transition-state theory on RPBE with r2SCAN+rVV10's prefactor gives Cu_1 on Al(100) (remark: the same calculation in r2SCAN+rVV10 missed its lab check on barriers) a jump rate per path along the easiest diffusion direction at 25 °C of 0.0039 s⁻¹, a jump rate per path along the easiest diffusion direction at 100 °C of 4.2 s⁻¹, a jump rate per path along the easiest diffusion direction at 250 °C of 12000 s⁻¹ and a jump rate per path along the easiest diffusion direction at 400 °C of 1e+06 s⁻¹.

ωB97X-D3(BJ) gives gaseous LaF3 (name: lanthanum trifluoride) a distance from the lanthanum centre to a ligand fluorine atom of 2.156 angstrom and a F-La-F bond angle of 117 deg.

ωB97M-V//r2SCAN+rVV10 gives SiCl4 adsorbed on amorphous SiO2 with 4.1 OH per 100 Å² of surface (1.45 nm² supercell) (remark: not checked against measurements; one patch of a glass that a learned potential made; the reference surface relaxed to a lower form; the slab has a lower form) an energy of molecular adsorption, with negative values meaning bound of -0.62 eV.

rev-vdW-DF2//r2SCAN+rVV10 gives the etch step (*Si)3SiF + HF(g) + HF(g) → (*Si)2SiF2 + *SiH + HF(g) (HF breaking the Si-Si back bond, with a second HF as the proton's relay) on Si(111) with a full layer of H, one on each top Si atom (1.15 nm² surface cell) (remark: r2SCAN+rVV10 missed its lab check on barriers) a reaction barrier with respect to the adsorbed reactant of 1.81 eV, a saddle-point energy relative to the separated reactants of 1.16 eV and a backward barrier from the adsorbed product state of 1.89 eV.

r2SCAN+rVV10 predicts that the reaction Si-N + HCl → Si-Cl + H-N of one molecule with one Si-N bond in Si40O40N18C10H14 model of amorphous SiOCN with 11 at.% hydrogen (at one 1.74 Å bond picked as typical, with the attacked Si bonded to 3 O and 1 N, and the leaving N to 1 H and 2 Si at angles of 107° and 139° to the bond, with the molecule beside it, before it reacts) (remark: the glass is a bond-switching model) has a Si···N separation of the attacked centre and the leaving atom of 1.74 angstrom, a r(Si_attacked–Cl_molecule) of 3.95 angstrom, an interatomic distance between the reacting molecule's Cl and the migrating H of 1.30 angstrom and a leaving N–transferred H separation of 4.20 angstrom.

ωB97M-V/SMD//B3LYP-D4 predicts that Si–N bond cleavage by HF together with H3O⁺ in the silicon nitride cluster model Si(OH)3-NH2 in aqueous solution (3 extra explicit H2O, [preassociated etchant] = 1 M, associative mechanism) (remark: this method missed its lab check; ωB97M-V's Si-N barriers are far below those from measured etch rates) has a Gibbs energy of activation at 25 °C taken as the largest increase from the reactants or any preceding minimum of 24.6 kJ mol⁻¹ and a log10 of the Eyring rate constant per bond (s⁻¹) at 25 °C and 1 M preassociated etchant of 8.5.

r²SCAN predicts that CuAu-type LiBi (r2SCAN-relaxed structure) has a ρ₀λ product along a (constant mean free path approximation) of 8.41 ×10⁻¹⁶ Ω m², a product of bulk resistivity and electron mean free path for current along c, with constant mean free path of 16.9 ×10⁻¹⁶ Ω m² and a ρλ product (constant mean free path, from the direction-averaged conductivity) of 10.1 ×10⁻¹⁶ Ω m².

HSE predicts that F_O in rock-salt MgO (minimum-energy configuration at every charge state) (remark: not checked against measurements) has a change in defect formation energy at -1.5% volumetric strain under hydrostatic deformation, charge state +1, Fermi level at the VBM of 32 meV, a change in defect formation energy at +1.5% volumetric strain under hydrostatic deformation, charge state +1, Fermi level at the VBM of -32 meV, a formation enthalpy change of the defect in charge state +1 with -2% equibiaxial strain in the (001) plane, Fermi energy at the valence-band edge of 104 meV, a formation enthalpy change of the defect in charge state +1 with +2% equibiaxial strain in the (001) plane, Fermi energy at the valence-band edge of -34 meV, a change in defect formation energy at -1% strain under uniaxial stress along [110], charge state +1, Fermi level at the VBM of 46 meV and a change in defect formation energy at +1% strain under uniaxial stress along [110], charge state +1, Fermi level at the VBM of 31 meV.

r2SCAN on r2SCAN+rVV10 geometries predicts that a Si atom (in C3H7Cl2Si; bonded to C and 2 Cl, and to N of the surface) of the adsorbed product of the step N-H* + Si(nPr)Cl3 → N-Si(nPr)Cl2* + HCl on β-Si3N4(0001) with 6.0 NH2 and 6.0 NH per nm² (coverage 0.67 per nm²) (remark: the product may have lower forms) has a ground-state partial charge on Si from Bader analysis of 2.90 e, a Si Bader charge (core-hole state, incl. hole charge) of 2.32 e and a change in adsorbate Bader electron population from the ground state to the core-hole state (overestimates electron transfer) of 0.36.

r2SCAN+rVV10//rev-vdW-DF2 gives SiBr2I* → SiBr2* + I* on the Si-terminated C54-TiSi2(111) surface (remark: the same calculation in rev-vdW-DF2 missed its lab check) a forward activation barrier from the adsorbed reactant of 0.08 eV.

ωB97M-V/SMD//B3LYP-D4 gives the aqueous cleavage of the Si-H bond of Si(GeH3)F2-H (a cluster model of SiGe) by OH⁻ (3 further explicit waters, etchant at 1 mol/L, associative path) (remark: this method missed its lab check) a Gibbs free energy of the reactant complex relative to the separated reactants at 25 °C of 33.9 kJ mol⁻¹, a relative Gibbs energy of intermediate 1 (adduct, 25 °C, separated reactants = 0) of -58.9 kJ mol⁻¹, a Gibbs free energy of TS2 (Si–H bond cleavage) relative to the separated reactants at 25 °C of 16.6 kJ mol⁻¹, a free energy of intermediate 2, with the bond cleaved and a new group on the centre, relative to the isolated reactants at 25 °C of 13.4 kJ mol⁻¹ and a ΔG(separated reactants → product complex) at 25 °C of -145.6 kJ mol⁻¹.

vdW-DF2 gives (2,4-dimethylpentadienyl)(ethylcyclopentadienyl)ruthenium adsorbed on bare β-Mo2N(001) (molecularly adsorbed at 0.69 per nm²) (remark: partly dissociated, with a bond stretched by over 18%; the surface is metastable, as it has a lower form) a shortest Ru-Mo bond length between adsorbate and surface of 2.37 angstrom.